Task: estimate the SCAN result for cubic ordered Rb0.75Na0.25F [Pm-3m] (remark: doubtful: it includes the strain energy of another functional's geometry).
Answer: energy of mixing ΔE_mix (reference states: NaF and RbF, both in space group Fm-3m) 102.4 meV/atom